Simulation summary

## amorphous InGaZnO4, O atom (bonded to 1 In, 1 Ga and 2 Zn at 1.91 to 2.19 Å), defect-free, quenched sample 3
LAK on r2SCAN geometries results
remark: such values missed their lab check; a learned potential made the glass
¹⁷O C_Q: 2.50 MHz